SevenNet-l3i5 (machine-learned potential) predicts that Ni2SnO4 (Fd-3m, cubic) (remark: not the ground state) has a polycrystalline longitudinal elastic wave velocity vl of 5.659 km/s, a shear sound speed (polycrystalline) of 2.630 km/s and a ΘD (elastic) of 392.6 K.